Relaxed structures from a DFT study of Cu substituting for Co at the Σ3 (112)[1-10] symmetric tilt grain boundary in fluorite CoSi2

They can include metastable forms and reference structures, such as a clean host or a free molecule. Learned potentials proposed many of the starting structures, and made any amorphous part.

A periodic cell (Co65CuSi132), relaxed in r2SCAN with the first 27 atoms held:
198
Lattice="11.276 0 0 0 9.2068 0 0 0 24.1439" pbc="T T T"
Si 0.94 2.665 0.966
Si 4.698 2.665 0.966
Si 8.457 2.665 0.966
Co 0.94 4.941 1.145
Co 4.698 4.941 1.145
Co 8.457 4.941 1.145
Si 0.94 7.253 1.174
Si 4.698 7.253 1.174
Si 8.457 7.253 1.174
Si 0.94 2.049 22.768
Si 4.698 2.049 22.768
Si 8.457 2.049 22.768
Si 0.94 6.707 22.861
Si 4.698 6.707 22.861
Si 8.457 6.707 22.861
Co 0.94 4.336 22.952
Co 4.698 4.336 22.952
Co 8.457 4.336 22.952
Si 2.819 5.311 23.992
Si 6.578 5.311 23.992
Si 10.336 5.311 23.992
Co 2.819 7.699 24.004
Co 6.578 7.699 24.004
Co 10.336 7.699 24.004
Si 2.819 0.884 24.141
Si 6.578 0.884 24.141
Si 10.336 0.884 24.141
Co 2.819 1.85 2
Co 10.337 1.85 1.999
Co 6.577 1.85 2
Si 2.818 8.722 2.092
Si 6.576 8.721 2.092
Si 10.335 8.721 2.092
Si 2.819 4.174 2.207
Si 6.577 4.174 2.206
Si 10.337 4.174 2.206
Si 0.939 1.129 3.19
Si 4.696 1.128 3.19
Si 8.456 1.128 3.186
Co 0.938 8.05 3.246
Co 4.696 8.05 3.246
Co 8.456 8.05 3.245
Si 0.939 5.714 3.266
Si 4.696 5.714 3.266
Si 8.456 5.713 3.267
Si 2.818 2.621 4.25
Si 6.575 2.62 4.25
Si 10.337 2.62 4.25
Co 2.818 4.936 4.346
Co 6.575 4.935 4.345
Co 10.337 4.935 4.345
Si 2.817 7.246 4.344
Si 6.575 7.246 4.343
Si 10.335 7.246 4.343
Co 8.456 1.875 5.346
Co 0.941 1.877 5.351
Co 4.696 1.877 5.351
Si 0.94 4.177 5.422
Si 4.697 4.177 5.422
Si 8.456 4.176 5.413
Si 0.938 8.778 5.415
Si 4.697 8.778 5.415
Si 8.456 8.776 5.415
Si 2.818 1.107 6.447
Si 6.575 1.105 6.436
Si 10.336 1.105 6.436
Si 2.816 5.708 6.508
Si 6.57 5.708 6.507
Si 10.338 5.708 6.507
Co 2.817 8.011 6.512
Co 6.575 8.009 6.513
Co 10.335 8.008 6.512
Si 0.94 2.638 7.532
Si 4.689 2.639 7.532
Si 8.453 2.647 7.521
Co 0.941 4.945 7.606
Co 4.692 4.946 7.606
Co 8.454 4.954 7.59
Si 0.938 7.24 7.594
Si 4.694 7.24 7.595
Si 8.454 7.248 7.602
Co 2.815 1.864 8.629
Co 6.573 1.869 8.605
Co 10.334 1.869 8.605
Si 6.57 8.769 8.649
Si 10.335 8.769 8.649
Si 2.816 4.162 8.672
Si 6.578 4.164 8.658
Si 10.331 4.163 8.658
Si 2.814 8.765 8.652
Si 8.453 1.104 9.627
Si 0.931 1.089 9.664
Si 4.699 1.089 9.663
Si 8.452 5.643 9.742
Si 0.928 5.624 9.768
Si 4.7 5.624 9.767
Co 0.93 8.007 9.817
Co 4.696 8.007 9.817
Co 8.451 8.04 9.836
Si 2.813 7.153 10.686
Si 6.575 7.152 10.692
Si 10.329 7.152 10.692
Si 2.815 2.497 10.788
Si 6.583 2.49 10.773
Si 10.322 2.49 10.773
Co 2.814 4.858 10.896
Co 6.599 4.864 10.867
Co 10.303 4.863 10.866
Co 8.453 1.484 11.919
Si 0.906 3.913 11.86
Si 4.722 3.912 11.861
Si 8.453 3.866 11.948
Co 0.925 1.549 11.952
Co 4.705 1.547 11.951
Si 0.926 8.369 12.042
Si 4.704 8.368 12.042
Si 8.452 8.315 12.069
Si 6.583 6.561 13.034
Si 10.319 6.562 13.035
Si 2.813 6.674 13.023
Si 2.815 1.888 13.227
Si 6.595 1.968 13.245
Si 10.309 1.969 13.245
Cu 2.815 4.336 13.245
Co 6.562 4.28 13.217
Co 10.343 4.281 13.217
Co 0.931 7.379 14.065
Co 4.695 7.378 14.065
Co 8.451 7.361 14.079
Si 0.92 0.499 14.168
Si 4.71 0.499 14.168
Si 8.453 0.489 14.161
Si 8.452 5.035 14.278
Si 0.849 5.087 14.312
Si 4.78 5.086 14.312
Co 2.815 1.173 15.317
Co 6.579 1.168 15.319
Co 10.327 1.168 15.319
Si 6.584 3.498 15.343
Si 10.321 3.498 15.343
Si 2.814 8.097 15.274
Si 6.577 8.089 15.27
Si 10.327 8.088 15.269
Si 2.815 3.475 15.394
Si 0.933 6.604 16.336
Si 4.697 6.604 16.336
Si 8.453 6.588 16.33
Si 0.925 1.96 16.429
Si 4.705 1.96 16.429
Si 8.453 1.966 16.428
Co 0.942 4.279 16.407
Co 4.688 4.279 16.408
Co 8.453 4.276 16.422
Co 2.816 7.338 17.426
Co 6.575 7.335 17.43
Co 10.332 7.336 17.43
Si 2.817 0.437 17.49
Si 6.578 0.431 17.491
Si 10.332 0.432 17.492
Si 2.815 5.038 17.509
Si 6.571 5.031 17.497
Si 10.335 5.031 17.498
Si 0.936 8.105 18.523
Si 4.695 8.105 18.523
Si 8.454 8.102 18.521
Co 0.936 1.198 18.593
Co 4.697 1.198 18.593
Co 8.454 1.198 18.596
Si 0.938 3.502 18.576
Si 4.696 3.502 18.576
Si 8.455 3.498 18.582
Si 2.819 6.559 19.605
Si 6.578 6.556 19.603
Si 10.335 6.556 19.603
Si 2.816 1.961 19.683
Si 6.575 1.96 19.684
Si 10.333 1.96 19.684
Co 2.817 4.252 19.677
Co 6.574 4.25 19.674
Co 10.336 4.251 19.675
Si 0.94 0.431 20.73
Si 4.699 0.431 20.73
Si 8.457 0.429 20.73
Si 0.938 5.036 20.741
Si 4.696 5.036 20.741
Si 8.455 5.035 20.739
Co 0.94 7.328 20.688
Co 4.7 7.328 20.688
Co 8.458 7.328 20.689
Si 2.82 8.102 21.718
Si 6.579 8.102 21.719
Si 10.338 8.102 21.719
Si 2.82 3.571 21.835
Si 6.578 3.572 21.835
Si 10.337 3.572 21.835
Co 2.819 1.174 21.911
Co 6.578 1.174 21.911
Co 10.336 1.174 21.911

A periodic cell (Co65CuSi132), relaxed in r2SCAN with the first 27 atoms held:
198
Lattice="11.276 0 0 0 9.2068 0 0 0 24.1439" pbc="T T T"
Si 0.94 2.665 0.966
Si 4.698 2.665 0.966
Si 8.457 2.665 0.966
Co 0.94 4.941 1.145
Co 4.698 4.941 1.145
Co 8.457 4.941 1.145
Si 0.94 7.253 1.174
Si 4.698 7.253 1.174
Si 8.457 7.253 1.174
Si 0.94 2.049 22.768
Si 4.698 2.049 22.768
Si 8.457 2.049 22.768
Si 0.94 6.707 22.861
Si 4.698 6.707 22.861
Si 8.457 6.707 22.861
Co 0.94 4.336 22.952
Co 4.698 4.336 22.952
Co 8.457 4.336 22.952
Si 2.819 5.311 23.992
Si 6.578 5.311 23.992
Si 10.336 5.311 23.992
Co 2.819 7.699 24.004
Co 6.578 7.699 24.004
Co 10.336 7.699 24.004
Si 2.819 0.884 24.141
Si 6.578 0.884 24.141
Si 10.336 0.884 24.141
Co 2.819 1.852 1.999
Co 6.578 1.852 1.998
Co 10.336 1.852 1.998
Si 2.817 8.724 2.092
Si 6.576 8.723 2.092
Si 10.335 8.724 2.092
Si 2.819 4.178 2.205
Si 6.578 4.176 2.204
Si 10.336 4.178 2.205
Si 0.939 1.134 3.187
Si 4.697 1.133 3.186
Si 8.456 1.133 3.186
Co 0.938 8.055 3.247
Co 4.696 8.055 3.246
Co 8.456 8.055 3.246
Si 0.938 5.721 3.265
Si 4.697 5.72 3.264
Si 8.456 5.72 3.264
Si 2.818 2.63 4.245
Si 6.576 2.628 4.245
Si 10.335 2.631 4.245
Co 2.818 4.946 4.341
Co 6.576 4.943 4.339
Co 10.335 4.946 4.341
Si 2.817 7.257 4.348
Si 6.575 7.254 4.344
Si 10.334 7.257 4.348
Co 0.939 1.888 5.345
Co 4.696 1.885 5.345
Co 8.457 1.886 5.345
Si 0.939 4.194 5.413
Si 4.699 4.187 5.413
Si 8.455 4.188 5.412
Si 0.938 8.788 5.415
Si 4.695 8.786 5.414
Si 8.456 8.786 5.414
Si 2.819 1.119 6.431
Si 6.577 1.114 6.428
Si 10.334 1.119 6.431
Si 2.817 5.723 6.5
Si 6.574 5.721 6.498
Si 10.332 5.723 6.5
Co 2.815 8.023 6.524
Co 6.576 8.021 6.514
Co 10.336 8.023 6.524
Si 0.935 2.674 7.506
Si 4.696 2.661 7.517
Si 8.45 2.662 7.516
Co 0.937 4.975 7.599
Co 4.699 4.968 7.592
Co 8.451 4.968 7.592
Si 0.937 7.267 7.615
Si 4.698 7.257 7.603
Si 8.452 7.257 7.603
Co 2.816 1.888 8.604
Co 6.573 1.878 8.595
Co 10.331 1.888 8.603
Si 2.822 4.184 8.642
Si 10.326 4.185 8.642
Si 6.575 4.172 8.656
Si 2.823 8.777 8.659
Si 6.573 8.774 8.652
Si 10.323 8.777 8.659
Si 0.935 1.113 9.542
Si 4.703 1.104 9.62
Si 8.444 1.105 9.619
Si 4.703 5.633 9.755
Si 8.442 5.634 9.755
Si 0.934 5.653 9.752
Co 4.692 8.033 9.844
Co 8.451 8.034 9.844
Co 0.934 8.067 9.874
Si 2.822 7.149 10.707
Si 10.322 7.149 10.707
Si 6.572 7.152 10.703
Si 2.867 2.523 10.768
Si 6.573 2.491 10.774
Si 10.28 2.522 10.768
Co 2.821 4.855 10.862
Co 6.572 4.863 10.875
Co 10.322 4.855 10.863
Cu 0.934 1.391 11.904
Co 4.696 1.494 11.911
Co 8.451 1.491 11.911
Si 4.705 3.89 11.932
Si 8.441 3.888 11.934
Si 0.935 3.996 11.886
Si 0.934 8.16 12.104
Si 4.7 8.314 12.074
Si 8.445 8.312 12.075
Si 6.572 6.544 13.046
Si 2.826 6.518 13.059
Si 10.318 6.518 13.059
Si 6.573 1.958 13.236
Co 2.796 4.25 13.222
Co 10.352 4.249 13.222
Co 6.573 4.278 13.231
Si 2.885 1.968 13.261
Si 10.258 1.968 13.262
Co 0.934 7.316 14.113
Co 4.692 7.352 14.078
Co 8.452 7.35 14.079
Si 0.935 0.435 14.209
Si 4.706 0.473 14.168
Si 8.439 0.472 14.168
Si 0.936 5.007 14.312
Si 4.687 5.022 14.286
Si 8.46 5.021 14.286
Co 2.81 1.141 15.307
Co 10.335 1.141 15.307
Co 6.573 1.152 15.315
Si 6.574 3.486 15.343
Si 2.82 8.057 15.282
Si 6.573 8.069 15.273
Si 10.326 8.057 15.281
Si 2.815 3.482 15.352
Si 10.333 3.482 15.353
Si 4.696 6.571 16.333
Si 8.452 6.571 16.333
Si 0.935 1.941 16.428
Si 4.693 1.947 16.419
Si 8.453 1.947 16.42
Co 0.936 4.245 16.434
Co 4.692 4.258 16.422
Co 8.456 4.258 16.422
Si 0.936 6.561 16.355
Co 2.819 7.316 17.438
Co 6.574 7.319 17.43
Co 10.329 7.316 17.438
Si 2.817 0.415 17.486
Si 6.575 0.418 17.486
Si 10.333 0.415 17.487
Si 2.815 5.014 17.505
Si 6.574 5.016 17.497
Si 10.332 5.014 17.505
Si 0.936 8.086 18.522
Si 4.697 8.089 18.52
Si 8.451 8.089 18.52
Co 0.936 1.179 18.592
Co 4.694 1.183 18.588
Co 8.455 1.184 18.589
Si 0.938 3.479 18.594
Si 4.697 3.485 18.584
Si 8.456 3.485 18.584
Si 2.82 6.543 19.61
Si 6.577 6.545 19.605
Si 10.336 6.543 19.611
Si 2.816 1.946 19.682
Si 6.574 1.948 19.679
Si 10.333 1.947 19.682
Co 2.818 4.237 19.681
Co 6.576 4.239 19.676
Co 10.334 4.238 19.681
Si 0.94 0.421 20.732
Si 4.699 0.423 20.729
Si 8.458 0.424 20.729
Si 0.938 5.028 20.74
Si 4.698 5.029 20.74
Si 8.454 5.029 20.74
Co 0.941 7.319 20.69
Co 4.7 7.322 20.689
Co 8.457 7.322 20.689
Si 2.821 8.097 21.717
Si 6.579 8.098 21.718
Si 10.337 8.097 21.717
Si 2.82 3.567 21.84
Si 6.578 3.568 21.837
Si 10.336 3.567 21.84
Co 2.82 1.169 21.912
Co 6.578 1.171 21.91
Co 10.337 1.169 21.912

A periodic cell (Co65CuSi132), relaxed in r2SCAN with the first 27 atoms held:
198
Lattice="11.276 0 0 0 9.2068 0 0 0 24.1439" pbc="T T T"
Si 0.94 2.665 0.966
Si 4.698 2.665 0.966
Si 8.457 2.665 0.966
Co 0.94 4.941 1.145
Co 4.698 4.941 1.145
Co 8.457 4.941 1.145
Si 0.94 7.253 1.174
Si 4.698 7.253 1.174
Si 8.457 7.253 1.174
Si 0.94 2.049 22.768
Si 4.698 2.049 22.768
Si 8.457 2.049 22.768
Si 0.94 6.707 22.861
Si 4.698 6.707 22.861
Si 8.457 6.707 22.861
Co 0.94 4.336 22.952
Co 4.698 4.336 22.952
Co 8.457 4.336 22.952
Si 2.819 5.311 23.992
Si 6.578 5.311 23.992
Si 10.336 5.311 23.992
Co 2.819 7.699 24.004
Co 6.578 7.699 24.004
Co 10.336 7.699 24.004
Si 2.819 0.884 24.141
Si 6.578 0.884 24.141
Si 10.336 0.884 24.141
Co 2.819 1.848 1.997
Co 6.577 1.849 1.998
Co 10.337 1.849 1.998
Si 2.818 8.72 2.092
Si 6.576 8.72 2.093
Si 10.336 8.72 2.092
Si 2.819 4.171 2.204
Si 6.578 4.173 2.205
Si 10.337 4.172 2.205
Si 0.939 1.126 3.185
Si 4.697 1.126 3.185
Si 8.456 1.124 3.184
Co 0.938 8.047 3.246
Co 4.697 8.047 3.246
Co 8.455 8.047 3.245
Si 0.938 5.711 3.265
Si 4.698 5.71 3.265
Si 8.456 5.71 3.266
Si 2.818 2.616 4.246
Si 6.576 2.615 4.248
Si 10.336 2.615 4.248
Co 2.818 4.932 4.339
Co 6.577 4.93 4.345
Co 10.335 4.93 4.344
Si 2.817 7.245 4.345
Si 6.577 7.24 4.342
Si 10.334 7.24 4.342
Co 0.941 1.867 5.347
Co 4.697 1.867 5.348
Co 8.457 1.868 5.344
Si 0.939 4.168 5.412
Si 4.698 4.169 5.412
Si 8.457 4.167 5.419
Si 0.938 8.769 5.415
Si 4.697 8.769 5.415
Si 8.455 8.767 5.416
Si 2.818 1.099 6.44
Si 6.58 1.091 6.431
Si 10.333 1.091 6.431
Si 2.816 5.709 6.488
Si 6.579 5.694 6.507
Si 10.329 5.694 6.507
Co 2.817 8.006 6.524
Co 6.576 7.997 6.514
Co 10.334 7.997 6.513
Si 0.926 2.623 7.521
Si 4.703 2.623 7.521
Si 8.453 2.622 7.527
Co 0.94 4.939 7.594
Co 4.693 4.939 7.595
Co 8.455 4.929 7.606
Si 0.933 7.238 7.591
Si 4.7 7.238 7.592
Si 8.455 7.224 7.599
Co 6.576 1.839 8.606
Co 10.332 1.839 8.606
Co 2.815 1.865 8.623
Si 2.816 4.135 8.575
Si 6.58 4.136 8.661
Si 10.329 4.136 8.661
Si 6.578 8.739 8.657
Si 10.327 8.739 8.657
Si 2.815 8.755 8.661
Si 0.924 1.067 9.64
Si 4.707 1.068 9.639
Si 8.454 1.069 9.662
Si 0.883 5.643 9.72
Si 4.746 5.642 9.721
Si 8.453 5.591 9.78
Co 0.937 7.989 9.84
Co 4.69 7.99 9.842
Co 8.452 7.988 9.83
Si 6.585 7.133 10.718
Si 10.319 7.133 10.717
Si 2.814 7.178 10.745
Si 2.815 2.353 10.81
Si 6.581 2.468 10.767
Si 10.325 2.467 10.767
Cu 2.814 4.805 10.868
Co 6.543 4.831 10.879
Co 10.363 4.831 10.879
Co 0.934 1.474 11.931
Co 4.698 1.473 11.929
Co 8.453 1.546 11.944
Si 8.454 3.916 11.915
Si 0.862 3.8 12.044
Si 4.768 3.799 12.043
Si 0.901 8.316 12.077
Si 4.729 8.315 12.079
Si 8.453 8.36 12.058
Si 2.814 6.581 13.106
Si 6.579 6.579 13.071
Si 10.325 6.58 13.071
Si 2.816 1.958 13.25
Co 2.816 4.278 13.189
Si 6.564 2.008 13.252
Si 10.342 2.009 13.252
Co 6.613 4.323 13.275
Co 10.295 4.324 13.276
Co 0.93 7.381 14.097
Co 4.699 7.38 14.098
Co 8.452 7.415 14.085
Si 0.929 0.507 14.171
Si 4.701 0.506 14.171
Si 8.453 0.533 14.162
Si 0.938 5.057 14.285
Si 4.695 5.057 14.284
Si 8.453 5.091 14.327
Co 2.815 1.178 15.318
Co 6.574 1.188 15.325
Co 10.332 1.188 15.324
Si 2.815 3.513 15.333
Si 2.815 8.102 15.278
Si 6.576 8.111 15.283
Si 10.331 8.111 15.282
Si 6.58 3.517 15.371
Si 10.327 3.517 15.371
Si 0.938 6.603 16.34
Si 4.693 6.603 16.34
Si 8.453 6.617 16.343
Si 0.94 1.979 16.426
Si 4.692 1.979 16.426
Si 8.453 1.984 16.431
Co 0.945 4.289 16.419
Co 4.686 4.289 16.419
Co 8.454 4.298 16.456
Co 2.816 7.348 17.437
Co 6.572 7.348 17.439
Co 10.336 7.348 17.439
Si 2.817 0.445 17.49
Si 6.575 0.445 17.492
Si 10.334 0.445 17.492
Si 2.816 5.046 17.503
Si 6.563 5.046 17.507
Si 10.345 5.046 17.507
Si 0.938 8.114 18.526
Si 4.694 8.114 18.526
Si 8.454 8.112 18.526
Co 0.938 1.208 18.594
Co 4.694 1.208 18.594
Co 8.454 1.205 18.596
Si 0.939 3.509 18.582
Si 4.695 3.509 18.582
Si 8.455 3.503 18.601
Si 2.818 6.564 19.608
Si 6.577 6.563 19.61
Si 10.336 6.564 19.61
Si 2.816 1.967 19.686
Si 6.573 1.966 19.685
Si 10.335 1.966 19.685
Co 2.817 4.258 19.678
Co 6.573 4.257 19.681
Co 10.338 4.258 19.681
Si 0.941 0.435 20.728
Si 4.699 0.435 20.729
Si 8.458 0.434 20.73
Si 0.94 5.042 20.744
Si 4.695 5.041 20.744
Si 8.455 5.041 20.744
Co 0.941 7.334 20.692
Co 4.699 7.334 20.692
Co 8.458 7.333 20.691
Si 2.821 8.106 21.721
Si 6.579 8.106 21.721
Si 10.338 8.106 21.721
Si 2.819 3.574 21.836
Si 6.577 3.574 21.838
Si 10.338 3.574 21.838
Co 2.819 1.177 21.911
Co 6.578 1.177 21.911
Co 10.337 1.177 21.911

A periodic cell (Co65CuSi132), relaxed in r2SCAN with the first 27 atoms held:
198
Lattice="11.276 0 0 0 9.2068 0 0 0 24.1439" pbc="T T T"
Si 0.94 2.665 0.966
Si 4.698 2.665 0.966
Si 8.457 2.665 0.966
Co 0.94 4.941 1.145
Co 4.698 4.941 1.145
Co 8.457 4.941 1.145
Si 0.94 7.253 1.174
Si 4.698 7.253 1.174
Si 8.457 7.253 1.174
Si 0.94 2.049 22.768
Si 4.698 2.049 22.768
Si 8.457 2.049 22.768
Si 0.94 6.707 22.861
Si 4.698 6.707 22.861
Si 8.457 6.707 22.861
Co 0.94 4.336 22.952
Co 4.698 4.336 22.952
Co 8.457 4.336 22.952
Si 2.819 5.311 23.992
Si 6.578 5.311 23.992
Si 10.336 5.311 23.992
Co 2.819 7.699 24.004
Co 6.578 7.699 24.004
Co 10.336 7.699 24.004
Si 2.819 0.884 24.141
Si 6.578 0.884 24.141
Si 10.336 0.884 24.141
Co 2.819 1.851 2.002
Co 6.577 1.85 2.003
Co 10.337 1.85 2.002
Si 2.818 8.721 2.09
Si 6.577 8.721 2.091
Si 10.335 8.722 2.091
Si 2.819 4.177 2.204
Si 6.578 4.174 2.206
Si 10.336 4.174 2.206
Si 0.938 1.13 3.193
Si 4.699 1.13 3.193
Si 8.456 1.129 3.193
Co 0.938 8.051 3.245
Co 4.698 8.051 3.245
Co 8.456 8.052 3.245
Si 0.938 5.716 3.263
Si 4.698 5.716 3.263
Si 8.456 5.714 3.265
Si 2.818 2.628 4.242
Si 6.577 2.621 4.254
Si 10.334 2.622 4.253
Co 2.819 4.941 4.345
Co 6.579 4.938 4.343
Co 10.335 4.938 4.342
Si 6.578 7.246 4.34
Si 10.333 7.246 4.34
Si 2.818 7.252 4.344
Co 0.941 1.879 5.362
Co 4.696 1.879 5.363
Co 8.456 1.876 5.358
Si 0.936 4.185 5.407
Si 4.702 4.185 5.408
Si 8.457 4.175 5.418
Si 0.928 8.772 5.409
Si 4.707 8.772 5.409
Si 8.455 8.776 5.414
Si 2.818 1.091 6.377
Si 6.586 1.101 6.447
Si 10.326 1.101 6.447
Si 2.816 5.717 6.498
Si 6.576 5.704 6.507
Si 10.332 5.704 6.507
Co 2.817 8.023 6.519
Co 6.576 8.008 6.512
Co 10.334 8.008 6.512
Si 8.453 2.634 7.545
Si 0.878 2.656 7.51
Si 4.752 2.656 7.511
Co 0.939 4.935 7.601
Co 4.694 4.935 7.601
Co 8.454 4.943 7.6
Si 0.929 7.23 7.587
Si 4.704 7.23 7.586
Si 8.455 7.237 7.597
Cu 2.815 1.866 8.622
Co 6.564 1.862 8.636
Co 10.343 1.862 8.636
Si 2.816 4.238 8.664
Si 6.585 4.167 8.674
Si 10.323 4.168 8.674
Si 2.814 8.696 8.667
Si 6.578 8.757 8.652
Si 10.327 8.757 8.652
Si 0.882 1.057 9.738
Si 4.748 1.057 9.737
Si 8.453 1.093 9.675
Si 0.923 5.629 9.766
Si 4.705 5.629 9.766
Si 8.452 5.633 9.759
Co 0.94 7.996 9.811
Co 4.687 7.997 9.811
Co 8.452 8.015 9.821
Si 2.814 7.141 10.716
Si 6.575 7.159 10.697
Si 10.329 7.159 10.697
Si 6.586 2.505 10.81
Si 10.319 2.505 10.81
Si 2.814 2.512 10.892
Co 2.813 4.854 10.864
Co 6.58 4.872 10.88
Co 10.323 4.872 10.88
Si 0.916 3.942 11.917
Si 4.713 3.942 11.916
Si 8.453 3.919 11.933
Co 8.452 1.539 11.961
Co 0.935 1.558 11.976
Co 4.692 1.558 11.975
Si 0.936 8.362 12.047
Si 4.695 8.362 12.047
Si 8.453 8.357 12.052
Si 6.572 6.571 13.041
Si 10.33 6.571 13.041
Si 2.813 6.546 13.056
Co 2.816 4.256 13.207
Co 6.575 4.297 13.233
Co 10.332 4.297 13.233
Si 2.813 1.95 13.3
Si 6.578 1.98 13.269
Si 10.325 1.98 13.27
Co 0.936 7.376 14.066
Co 4.691 7.376 14.066
Co 8.451 7.381 14.067
Si 0.93 0.498 14.176
Si 4.697 0.498 14.176
Si 8.452 0.503 14.169
Si 0.943 5.048 14.284
Si 4.688 5.048 14.284
Si 8.453 5.055 14.291
Co 2.814 1.156 15.347
Co 6.573 1.169 15.332
Co 10.331 1.169 15.332
Si 2.815 3.5 15.346
Si 6.573 3.508 15.349
Si 10.333 3.508 15.349
Si 2.814 8.084 15.268
Si 6.573 8.092 15.265
Si 10.332 8.091 15.265
Si 0.936 6.595 16.323
Si 4.694 6.595 16.323
Si 8.453 6.598 16.324
Si 0.934 1.969 16.434
Si 4.695 1.969 16.434
Si 8.453 1.972 16.431
Co 0.939 4.281 16.421
Co 4.692 4.281 16.421
Co 8.453 4.283 16.425
Co 2.815 7.331 17.427
Co 6.574 7.335 17.424
Co 10.333 7.335 17.425
Si 2.816 0.428 17.507
Si 6.575 0.433 17.497
Si 10.334 0.432 17.497
Si 2.816 5.032 17.501
Si 6.572 5.034 17.499
Si 10.335 5.034 17.499
Si 0.936 8.101 18.519
Si 4.695 8.101 18.519
Si 8.454 8.102 18.518
Co 0.935 1.197 18.6
Co 4.696 1.197 18.6
Co 8.454 1.197 18.597
Si 0.938 3.498 18.583
Si 4.697 3.498 18.583
Si 8.455 3.499 18.584
Si 2.819 6.556 19.604
Si 6.577 6.558 19.602
Si 10.336 6.558 19.602
Si 2.816 1.96 19.687
Si 6.575 1.961 19.686
Si 10.332 1.961 19.686
Co 2.817 4.25 19.677
Co 6.575 4.252 19.677
Co 10.335 4.252 19.677
Si 0.94 0.429 20.733
Si 4.699 0.429 20.733
Si 8.457 0.429 20.731
Si 0.938 5.037 20.741
Si 4.696 5.037 20.741
Si 8.455 5.037 20.741
Co 0.94 7.328 20.688
Co 4.699 7.328 20.688
Co 8.458 7.328 20.687
Si 2.82 8.101 21.718
Si 6.579 8.101 21.718
Si 10.337 8.101 21.718
Si 2.819 3.572 21.836
Si 6.578 3.572 21.836
Si 10.337 3.572 21.836
Co 2.819 1.173 21.912
Co 6.578 1.174 21.912
Co 10.336 1.174 21.912
